{"compound": "tetragonal Ga2PdRu", "space_group": "P4/mmm, tetragonal", "method": "HSEsol", "density of states within about 0.2 eV of the Fermi level [states/eV per atom]": 0.178, "mean Fermi velocity [10⁵ m/s]": 9.648}